DFT results

| crystal | symmetry | case | theory | remark | result |
|---|---|---|---|---|---|
| zinc-blende GaAs | F-43m | Si on As's site next to interstitial Li, in its lowest form at each charge | r²SCAN | - | lowest principal elastic dipole moment at charge 0 (positive sign: defect expands the lattice) 2.7 eV; median of the three elastic dipole tensor eigenvalues for the defect with charge 0 (positive when the crystal tends to expand) 2.7 eV; elastic dipole tensor, max. principal value (q = 0, > 0 for expansion) 3.3 eV |
| PdSi | Pnma | freestanding 1.84 nm thick membrane with (001) surface orientation, made, [100] transport at 300 K, 24 atomic layers, two Si-terminated surfaces with an as-cut outer Si–Pd interlayer distance of 0.73 Å | r²SCAN | not checked against measurements | ballistic conductance per unit width at E − EF = -0.2 eV 9.67 G₀/nm; ballistic conductance per unit width at E − EF = -0.1 eV 9.23 G₀/nm; ballistic conductance per unit width at E − EF = +0.1 eV 11.7 G₀/nm; ballistic conductance per unit width at E − EF = +0.2 eV 13.0 G₀/nm |
| β-Ga2O3 | C2/m | H_i–Vac_Ga, Ga site, CN = 4 (O), d_avg = 1.84 Å, M = 2 μB (q = +2), 1 μB (q = +1) | r²SCAN | the same atoms are lower as another defect; one vibration describes it poorly; the host also self-traps holes; from an extrapolated curve; such barriers missed their lab check, and real ones can be far lower | classical thermal barrier for hole capture from the 1D configuration-coordinate model, starting charge state +1 0.29 eV; activation barrier for capture of a hole at charge +1, Marcus model 0.32 eV |
| scission of surface-bound HfH(NH)Cl into surface-bound HfHCl and NH on the Hf/N termination of HfN(100) | - | - | optB88-vdW//rev-vdW-DF2 | the same calculation in rev-vdW-DF2 missed its lab check | reaction barrier measured from the adsorbed reactant 2.31 eV |
| amorphous SiO2 with 4.1 OH/nm² | - | band of the Si-O stretch of OH bonded to Si (mixed with the bend of OH bonded to Si; Si-O stretch of O bonded to Hf and Si; the higher in wavenumber of 2 such; 2 modes per cell) at the reacting site before the step O-H* + (O)2Hf(C5H5)(NMe2)* → (O)3Hf(C5H5)* + HNMe2 (earlier: HfCp(NMe2)3 binds at O-H and loses NMe2 as HNMe2, then the grafted group loses NMe2 as HNMe2 to another O-H), computational cell 1.5 nm² in area | r2SCAN+rVV10 | one small patch, and a learned potential made the glass | avg. bond length (stretching bonds) 1.602 angstrom; longitudinal Cartesian force constant between the bonded atoms 30.7 eV/Å²; participation of the named motion in the band 36 % |
| (OH + H)/Si(100)-(2×1) (one pair per dimer, all OH on one side of the row) | - | C atom (in C10H10Ni; bonded to H, 2 C and Ni; one of 8 alike) of reacted NiCp2 (inserted into a surface Si-Si bond), adsorption density 0.85 nm⁻² | PBEsol ΔSCF on r2SCAN+rVV10 geometries | not checked against measurements; the surface is metastable, as it has a lower form; other products may be lower | C 1s CLS relative to C coordinated to 4 H in an isolated CH4 molecule -1.66 eV |
| hydroxylated α-Al2O3(0001), with 15.3 bridging OH per nm² | - | surface O atom (bonded to H and 2 Al, and to Hf of the adsorbate; donating 2 H bonds to O; 0.1 Å above the adsorbate-free surface's top heavy atom) beside the adsorbed product of the step O-H* + HfI4 → O-HfI3* + HI, coverage 0.73 per nm² | HSE06 ΔSCF on r2SCAN+rVV10 geometries | its lab check passed, but had no case like this; the product may have lower forms | O 1s binding energy (referenced to the vacuum level of the adsorbate-free surface, calibrated to one measured line) 535.92 eV; EB(O 1s) − EB(substrate O 1s) 1.77 eV |
| wurtzite GaN | P63mc | K on Ga's site, charge 0, spin 1, about Cs symmetry | PBEsol on HSE06 geometries | - | net spin magnetization summed over all Ga sites 0.00 electrons; net spin magnetization summed over all K sites 0.08 electrons; net spin magnetization summed over all N sites 1.92 electrons |
| cubic ZnS | - | point defect S_Zn, charge +2, atom: Zn with 3 S at 2.25 to 2.26 Å, 2.9 Å from the defect | PBEsol ΔSCF on r2SCAN geometries | such values missed their lab check, which had only other elements | Zn 2p binding energy shift with respect to the pristine bulk 1.25 eV |
| reaction Ru(dmpd)2(g) + 7/3 H2O(g) → Ru(s) + 11/6 Hdmpd(g) + 7/6 CO2(g) + 7/3 H2(g) | - | Hdmpd: 2,4-dimethyl-1,3-pentadiene, dmpd: 2,4-dimethylpentadienyl | RPBE//rev-vdW-DF2 | this method missed its lab check, putting depositions too far uphill | reaction energy (electronic) -0.59 eV; reaction free energy at 200 °C with each gas at 1 bar -2.58 eV; reaction free energy at 300 °C with each gas at 1 bar -2.90 eV; reaction free energy at 400 °C with each gas at 1 bar -3.23 eV |
| CdTe | - | point defect Ca_Cd | r2SCAN+rVV10 with HSE06 band edges | - | stable dopant charge state q (the only one) 0.00 e |
| dissociation of adsorbed AlH(CH3)2 into Al(CH3)2* and H* on Al-terminated Al3Ta(110) bearing 3.6 N(CH3)2 per nm² | - | slab area 1.4 × 10⁻¹⁴ cm² per cell | rev-vdW-DF2 | this method puts whole depositions too far uphill; the layer rearranges into a higher form than its reference, and a lower one may exist | surface reaction energy ΔE, each adsorbate in its own cell -0.25 eV |
| SrF2(111) surface | - | reaction Sr(OCH3)2* → Sr vacancy + Sr(OCH3)2(g) at a top Sr atom (originally bonded to 7 F), periodic surface cell, 1.29 nm² in area | HSE06-D3(BJ)//r2SCAN+rVV10 | not checked against measurements | desorption energy of the volatile etch product 6.42 eV |
| clean aluminum (111) surface | - | ordered monolayer of the amine C18H39N (R-NH2 → RNH2*, R = octadecyl), packing density 4.15 molecules/nm², 2 per supercell | r2SCAN+rVV10 on rev-vdW-DF2 geometries | this kind of calculation missed its lab check; such changes were mostly too negative; a thicker slab binds a little more weakly; its size may be too small, as electrons may leak into the layer | change in work function after coating (Δφ) -2.67 eV |
| TiTaN2 | I41/amd | diffusion of interstitial platinum, alloy with an ordered atomic arrangement | optB86b-vdW on r2SCAN geometries | not checked against measurements | Em along [100] 1.19 eV; barrier to long-range 3D migration 1.39 eV; transition-state solution energy of Pt, highest saddle, vs. elemental bulk Pt 10.31 eV; energy cost of the true interstitial over the most stable form, where it replaces a host atom on its site 0.43 eV; direct interstitial hopping barrier (no intermediate substitutional configuration) 0.76 eV |
| gaseous Ru(CO)(tBu-dad) | - | name: carbonyl(1,4-di-tert-butyl-1,4-diazabutadiene)ruthenium | ωB97X-D3(BJ) | a ground state's spin is unsure | Hirshfeld partial charge on ruthenium 0.32 e; carbonyl ligand Hirshfeld charge q(CO) -0.20 e; Hirshfeld charge on the 1,4-di-tert-butyl-1,4-diazabutadiene ligand -0.12 e |